r²SCAN run on lisitsynite (KSi2BO6) finished: elastic constant (C11) = 128 GPa, elastic constant (C12) = 10.8 GPa, elastic constant (C13) = 25.7 GPa, elastic constant (C22) = 146 GPa, elastic constant (C23) = 26.5 GPa, elastic constant (C33) = 157 GPa
r²SCAN+rVV10 run on PaY2Na3Se6 in C2/m finished: sizes of spin moments (with spin-orbit coupling, Pa) = 1.08 μB
r²SCAN+U run on hexagonal TlNiF3 in P63/mmc finished: electrons per atom (filled shells, F 2p) = 5.7, band centre from the valence band top (filled shells, F 2p) = -3.16 eV
r²SCAN+rVV10 shifted to the HSE06 gap run on Zn2I3Br in Pmm2 finished: onset of direct absorption at 1 per μm = 3.53 eV, calculated onset above band gap = 0.23 eV, onset of direct absorption at 10 per μm = 4.64 eV, direct absorption at 589 nm = 0.00 per μm, efficiency of an ideal solar cell 0.5 μm thick by direct absorption = 1.2 %